Computed values

Calculations on the Br(Te) defect in HgAg2GeS2Te2 in Fmm2, No. 42 (substitution level 1/8) with PBEsol yield a substitution energy of -0.24 eV.
With vdW-DF-cx, we obtain for N substituting for O (next to 2 Ti and 1 V) in WTi2VO8 in Cmmm (1 in 16) (remark: not the ground state; doubtful: it includes the strain energy of another functional's geometry) a substitution energy of 2.95 eV.
With r²SCAN+D3(BJ)-ATM, we obtain for the H(O) defect in RuO2 (ruthenium dioxide) in P4_2/mnm, No. 136 (substitution level 1/16) (remark: doubtful: it includes the strain energy of another functional's geometry) a substitution energy of 2.66 eV.
With LDA, we obtain for the Te(P) defect in ordered MgSnP0.5As1.5 in C2, No. 5 (substitution level 1/4) (remark: doubtful: it includes the strain energy of another functional's geometry) a substitution energy of 0.49 eV.
Calculations on the Tl(In) defect in InPt4Sr in F-43m, No. 216 (substitution level 1/4) with PET-OMat-S (machine-learned potential) yield a substitution energy of 0.35 eV.
Calculations on Ni substituting for Al (11-fold site) in ZrPdAl5 in P4/mmm (1 in 20) with vdW-DF-cx (remark: doubtful: it includes the strain energy of another functional's geometry) yield a substitution energy of -0.52 eV.
With r²SCAN+SOC, we obtain for the In(Pb) defect (site 2 of 4) in ordered Pb2CdSe1.5Te1.5 in Cm, No. 8 (substitution level 1/12) (remark: doubtful: it includes the strain energy of another functional's geometry) a substitution energy of 0.21 eV.
With PBEsol, we obtain for the Ga(Pb) defect in Pb6YSr in Fm-3m, No. 225 (substitution level 1/24) a substitution energy of 0.16 eV.
With LDA, we obtain for the Se(Te) defect in NbTeBr3 in P2/c, No. 13 (substitution level 1/8) (remark: doubtful: it includes the strain energy of another functional's geometry) a substitution energy of -0.42 eV.
With PET-MAD-S 1.6 (machine-learned potential), we obtain for the Hf(Sc) defect (site 2 of 3) in SnZnSc6N8 in P-42m, No. 111 (substitution level 1/12) a substitution energy of -0.24 eV.
With MACE-MPA-0 (machine-learned potential), we obtain for the Te(P) defect (site 1 of 5) in BeP2 (beryllium diphosphide) in C2/c, No. 15 (substitution level 1/16) a substitution energy of 1.34 eV.
With PBEsol, we obtain for the Se(S) defect (3-fold site) in ZrCu2Tl2S4 in P-1, No. 2 (substitution level 1/12) a substitution energy of 0.35 eV.